Calculated properties

Calculations on C$_{5}$H$_{15}$B$_{10}$IO$_{2}$ [No. 2] with r2SCAN+rVV10 shifted to the HSE06 gap yield a direct absorption edge (α = 1 μm⁻¹) of 5.03 eV, a calculated absorption onset relative to the band gap of 0.07 eV, a direct absorption edge (α = 10 μm⁻¹) of 6.10 eV, an α at 589 nm (direct transitions only) of 0.00 per μm and an ideal PCE at 0.5 μm absorber thickness (direct transitions only) of 0.0 %.
With r2SCAN+rVV10 shifted to the HSE06 gap, we obtain for BaSrMgS3 [Pnma] a direct absorption edge (α = 1 μm⁻¹) of 3.83 eV, a calculated absorption onset relative to the band gap of 0.41 eV, a direct absorption edge (α = 10 μm⁻¹) of 4.41 eV, an α at 589 nm (direct transitions only) of 0.00 per μm and an ideal PCE at 0.5 μm absorber thickness (direct transitions only) of 0.3 %.
Calculations on Na$_{3}$EuTi$_{2}$Nb$_{2}$O$_{12}$ [No. 1] with r2SCAN shifted to the HSE06 gap yield a direct absorption edge (α = 1 μm⁻¹) of 3.19 eV, a calculated absorption onset relative to the band gap of 0.15 eV, a direct absorption edge (α = 10 μm⁻¹) of 5.85 eV, an α at 589 nm (direct transitions only) of 0.00 per μm and an ideal PCE at 0.5 μm absorber thickness (direct transitions only) of 3.0 %.
Calculations on CuZn$_{4}$(TeO$_{3}$)$_{4}$Cl$_{2}$ [No. 2] with r2SCAN shifted to the HSE06 gap yield a direct absorption edge (α = 1 μm⁻¹) of 3.84 eV, a calculated absorption onset relative to the band gap of 0.06 eV, a direct absorption edge (α = 10 μm⁻¹) of 5.97 eV, an α at 589 nm (direct transitions only) of 0.00 per μm and an ideal PCE at 0.5 μm absorber thickness (direct transitions only) of 0.1 %.